Computed values

Crystal, Space group, System, Theory, Remark, Result, measured
rhombohedral Al₂PSb, R3m, +2.25% axial strain along [0001] at fixed cross-section, optB88-vdW, -, theoretical minimum direct band gap 0.390 eV, -
tetragonal La₂GeMoO₈, I4̄, +1.6% isotropic strain within the (001) plane, DFT-LDA, -, theoretical minimum direct band gap 2.549 eV, -
monoclinic Zr₂GaSi₂, C2/c, -, PET-OMat-S (machine-learned potential), -, mean atomic volume 17.2 A^3/atom, -
orthorhombic HfZr₂Ti₃Nb₃Ga₃, Cmm2, -, PET-OMAD-S (machine-learned potential), -, arithmetic mean of the Voigt and Reuss shear moduli 27.40 GPa; Young's modulus (Voigt–Reuss–Hill average) 76.17 GPa; highest Γ-point phonon frequency of the simulation cell 240.9 cm^-1; mixing energy relative to HfTiNbGa and ZrTiNbGa in the P4mm structure 0.041 meV per atom; Hill-averaged Poisson ratio 0.390; polycrystalline longitudinal sound velocity 4.398 km/s, -
orthorhombic potassium metaniobate, -, +1.12% shear deformation between [001] and [100], DFT-LDA, -, direction-averaged optical dielectric constant 5.344; isotropically averaged refractive index n(λ → ∞) 2.312, "unstrained KNbO3 (Amm2): electronic permittivity 4.69, refractive index 2.33 (at 633 nm)"
monoclinic K₂ScSbTe₃S, Pm, uniaxially strained by -1.2% along [001], r2SCAN meta-GGA, -, energy relative to the unstrained structure 0.610 meV per atom; uniaxial normal stress (compression negative) -0.506 GPa, -
Ga2Al3N5, Imm2, -, PET-OMat-S (machine-learned potential), -, arithmetic mean of the Voigt and Reuss shear moduli 117.1 GPa; Young's modulus (Voigt–Reuss–Hill average) 289.3 GPa; Hill-averaged Poisson ratio 0.236; Vickers hardness (empirical model) 17.68 GPa; polycrystalline longitudinal sound velocity 8.819 km/s; polycrystalline transverse sound velocity 5.187 km/s, -
tetragonal Al₂Se₅, I4/m, +1% biaxial (001) strain at constant perpendicular cell length, r2SCAN meta-GGA, -, minimum optical phonon frequency ω_min at the Γ point (imaginary modes negative) 88.63 cm^-1; direction-averaged optical dielectric constant 7.992; isotropically averaged refractive index n(λ → ∞) 2.827; birefringence Δn (ne − no) -0.711, -
BaYZn2Ge2, P-3m1, -, r2SCAN meta-GGA, -, phonon resistivity ρph perpendicular to c at room temperature 62.55 μΩ cm; 300 K lattice-scattering resistivity along c 221.0 μΩ cm; electron-phonon coupling parameter 0.627; conduction-electron mean free path at room temperature 2.631 nm, -
tetragonal CsLiMnTe₂, I4̄m2, -, DFT (PBEsol), not the ground state; without LO-TO splitting, highest Γ-point phonon frequency 325 cm^-1, -
CsKRb2Li4Te4, I4mm, -0.75% biaxial strain in the (001) plane, DFT (PBEsol), without LO-TO splitting, highest Γ-point phonon frequency 324 cm^-1, -
monoclinic Hf₂GeS₄Se₂, Cm, uniaxially strained by -1% along [010], r²SCAN+rVV10, -, theoretical band-gap energy 0.49 eV, -